Simulation summary

Mo5Si3 thermal ALD with alternating Mo(C6H6)2 and Si2H6 pulses, Mo(C6H6)2 first, on Si-terminated Mo5Si3(110) (doses: 10 Pa for 2 s then 100 Pa for 10 s, with 5 s purges) was studied in a mean-field microkinetic model on optB88-vdW//rev-vdW-DF2 (worse than guessing on published processes) (remark: this model missed its lab check; the model has no sink for the precursor's carbon, so any that stays limits growth; no growth of Mo5Si3, with solid SiC favoured; that may be false, as this functional puts deposition too far uphill; the lack of growth may be false, as a ligand can't leave in the model), where its net growth per cycle of molybdenum at a deposition temperature of 200 °C equals 0.00 atoms/nm² and its net growth per cycle of silicon at a deposition temperature of 200 °C equals 0.00 atoms/nm².

AB-type thermal ALD of MoSi2 on silicon-terminated hexagonal MoSi2(10-11) (A = MoCl4, B = SiH3N(CH3)2) (doses: 10 Pa for 2 s then 100 Pa for 10 s, with 5 s purges) was studied in a mean-field microkinetic model on r²SCAN+rVV10//rev-vdW-DF2 (worse than guessing on published processes) (remark: this model missed its lab check; some by-products' volatility is assumed; saturation is unsure, as dense layers rebuild the surface; no growth of MoSi2; that may be false, as this functional puts deposition too far uphill), where its net growth per cycle of molybdenum at a deposition temperature of 100 °C equals 0.00 atoms/nm² and its net growth per cycle of silicon at a deposition temperature of 100 °C equals 0.00 atoms/nm².

a thermal MoCl5–NH3–H2 ABC ALD cycle for Mo2N on the Mo/N-terminated (001) face of β-Mo2N (doses: 10 Pa for 2 s then 100 Pa for 10 s then 100 Pa for 10 s, with 5 s purges) was studied in a mean-field microkinetic model on rev-vdW-DF2 (worse than guessing on published processes) (remark: this model missed its lab check; the model lacks some of a nitride's states, so a lack of growth may be false; saturation is unsure, as dense layers rebuild the surface; no growth of Mo2N; that may be false, as this functional puts deposition too far uphill), where its net growth per cycle of molybdenum at a deposition temperature of 400 °C equals 0.00 atoms/nm² and its net growth per cycle of nitrogen at a deposition temperature of 400 °C equals 0.00 atoms/nm².

thermal ALD of Mo on Mo(111) using Mo(C6H6)2 and HCOOH (doses: 10 Pa for 2 s then 100 Pa for 10 s, with 5 s purges) was studied in a mean-field microkinetic model on RPBE//rev-vdW-DF2 (worse than guessing on published processes) (remark: this model missed its lab check; the model has no sink for the precursor's carbon, so any that stays limits growth; saturation is unsure, as dense layers rebuild the surface; no growth of Mo; that may be false, as this functional puts deposition too far uphill), where its net growth per cycle of molybdenum at a deposition temperature of 100 °C equals 0.00 atoms/nm² and its net growth per cycle of molybdenum at a deposition temperature of 400 °C equals 0.00 atoms/nm².